- monoclinic NH$_4$Fe(HCO$_2$)Cl$_2$ [C2/c, No. 15]: r²SCAN+U+rVV10 enthalpy of formation -0.93 eV atom⁻¹
- hexagonal Ni$_2$HfSb [P6$_3$/mmc, No. 194]: r²SCAN ω$_p$ 3.4 eV, RMS Fermi speed 0.31 ×10⁶ m/s, logarithmic moment ω$_{ln}$ of the Eliashberg function 14 meV, coupling-weighted RMS phonon energy 16 meV, λ⟨ω²⟩ 120 meV², phonon energy ħω where cumulative λ(ω) reaches λ/2 13 meV
- monoclinic Cr(BF$_4$)F [C2/c, No. 15]: r²SCAN+U average on-site harmonic force constant for chromium 227 N/m, average on-site harmonic force constant for boron 587 N/m, average on-site harmonic force constant for fluorine 206 N/m
- SrCu2Si2 [I4/mmm]: r²SCAN plasma frequency along the a axis 5.5 eV, plasma frequency ω$_p$ along c 6.5 eV
- rhombohedral platinum diselenide [R$\bar{3}$m, No. 166], temperature: 600 K: r²SCAN+rVV10 a-axis lattice thermal conductivity 28 W/(m·K), b-axis lattice thermal conductivity 28 W/(m·K), lattice part of the thermal conductivity along c 0.50 W/(m·K)
- triclinic Ni$_2$FeGeO$_6$ [P1, No. 1]: r²SCAN+U and HSE06 (remark: signs depend on the cell's orientation) piezoelectric charge coefficient d11 -2.5 pC/N, piezoelectric charge coefficient d12 2.5 pC/N, piezoelectric charge coefficient d13 0.6 pC/N, piezoelectric charge coefficient d14 0.0 pC/N, piezoelectric charge coefficient d15 13.3 pC/N, piezoelectric charge coefficient d16 4.6 pC/N
- triclinic Zr$_{15}$VO$_{32}$ [P1, No. 1]: r²SCAN+U and HSE06 (remark: signs depend on the cell's orientation) piezoelectric charge coefficient d21 0.4 pC/N, piezoelectric charge coefficient d22 -0.5 pC/N, piezoelectric charge coefficient d23 -0.8 pC/N, piezoelectric charge coefficient d24 -1.2 pC/N, piezoelectric charge coefficient d25 -2.2 pC/N, piezoelectric charge coefficient d26 0.1 pC/N
- orthorhombic TbNiGa$_2$ [Cmcm, No. 63]: r²SCAN (remark: without LO-TO splitting) ω$_{max}$(Γ) 233 1/cm
- SrMnO(BO3) [Pnma]: r²SCAN+U and HSE06 ω$_{LO}$,max 1333 1/cm
- monoclinic Gd$_2$Si$_4$CN$_6$ [P2$_1$/c, No. 14]: r²SCAN and HSE06 ω$_{LO}$,max 1035 1/cm
- hexagonal K$_3$Si(NO$_3$)F$_6$ [P6$_3$/mmc, No. 194]: r²SCAN root-mean-square displacement of oxygen along the c axis at 298 K 0.165 angstrom, rms displacement of O perpendicular to c at 298 K 0.136 angstrom, root-mean-square displacement of fluorine along the c axis at 298 K 0.172 angstrom, rms displacement of F perpendicular to c at 298 K 0.159 angstrom
- alpha-silicon nitride [P31c, No. 159], conduction-band electrons: r²SCAN + SOC Seebeck coefficient S at room temperature and doping concentration 1e+18 cm⁻³ -527 μV/K, Seebeck coefficient S at room temperature and doping concentration 1e+19 cm⁻³ -331 μV/K, Seebeck coefficient S at room temperature and doping concentration 1e+20 cm⁻³ -150 μV/K, Seebeck coefficient S at room temperature and doping concentration 1e+21 cm⁻³ -53 μV/K
- Sc7BCl12 [R3]: r²SCAN energy above the convex hull 0.0 meV atom⁻¹, cohesive energy 4.64 eV atom⁻¹, density 2.83 g/cm³
- BaNiNpO6 [C2], at 600 K: r²SCAN+U cubic force at classical thermal amplitudes (% of harmonic) 22, four-phonon scattering as a percentage of all scattering of heat-carrying phonons 12, wave-like tunneling share of κ$_L$ in percent 21
- Fe2O2(TeO3) [P21/c], at 300 K: r²SCAN+U phonon frequency at which cumulative κ$_{lat}$ reaches 50% of the total 52 1/cm, phonon frequency at which cumulative κ$_{lat}$ reaches 90% of the total 144 1/cm
- HgAsP [P1]: r²SCAN upper limit on the depth of the polar energy well 27.0 meV atom⁻¹, energy difference ΔE (non-polar reference minus polar structure) 27.0 meV atom⁻¹
- hexagonal MnFeSi [P$\bar{6}$2m, No. 189]: r²SCAN average on-site harmonic force constant for manganese 134 N/m, average on-site harmonic force constant for iron 186 N/m, average on-site harmonic force constant for silicon 198 N/m
- orthorhombic SrMgSi$_2$ [Pnma, No. 62]: r²SCAN pressure coefficient of the highest-frequency mode 8.8 cm-1/GPa, Grüneisen parameter of the highest-frequency mode 1.14, smallest Gruneisen parameter of phonon modes at 50 cm-1 and above 0.7, modulus of volume elasticity 57 GPa
- Hg$_2$Ge$_2$As$_3$P [#5]: r²SCAN+rVV10 average on-site harmonic force constant for mercury 79 N/m, average on-site harmonic force constant for germanium 178 N/m, average on-site harmonic force constant for arsenic 157 N/m, average on-site harmonic force constant for phosphorus 167 N/m
- tetragonal Ba$_2$MoO$_5$ [I4mm, No. 107]: r²SCAN (remark: signs depend on the cell's orientation) linear electrooptic coefficient r33 (electronic only) -0.79 pm/V, linear electrooptic coefficient r51 (electronic only) -0.29 pm/V, linear electrooptic coefficient r13 (electronic only) -0.26 pm/V
- ScOBr [Pmmn], at 600 K: r²SCAN+rVV10 phonon frequency at 50% of cumulative κ$_{lat}$ (grain size 100 nm) 151 1/cm, phonon frequency at 90% of cumulative κ$_{lat}$ (grain size 100 nm) 474 1/cm
- hexagonal praseodymium bromide [P6$_3$/m, No. 176], temperature: 300 K: r²SCAN+rVV10 phonon frequency at 50% of cumulative κ$_{lat}$ (grain size 100 nm) 54 1/cm, phonon frequency at 90% of cumulative κ$_{lat}$ (grain size 100 nm) 126 1/cm
- monoclinic lanthanum beryllate [C2/c, No. 15], holes in the valence band: HSE06 + SOC Seebeck coefficient S at T = 600 K and doping concentration 1e+18 cm⁻³ 716 μV/K, Seebeck coefficient S at T = 600 K and doping concentration 1e+19 cm⁻³ 518 μV/K, Seebeck coefficient S at T = 600 K and doping concentration 1e+20 cm⁻³ 323 μV/K, Seebeck coefficient S at T = 600 K and doping concentration 1e+21 cm⁻³ 148 μV/K
- orthorhombic copper metasilicate [Pmma, No. 51]: PBEsol+U frequency of the strongest IR mode 915 1/cm, band strength A of the most intense IR absorption 980 km/mol, IR intensity summed over all modes 3115 km/mol, ω$_{LO}$,max 1055 1/cm